| compound | space group | case | functional | remark | result |
|---|---|---|---|---|---|
| HfSnSe2S2 | - | sheet, in-plane uniaxial ε = -0.8%, ⊥ shortest lattice translation | HSE | doubtful | E_vac − E_CBM 6.21 eV |
| Al3P2As | #156 | under uniaxial strain of +0.5% in the [0001] direction | GFN1-xTB (tight binding) | - | V/N 21.5 Å³/atom |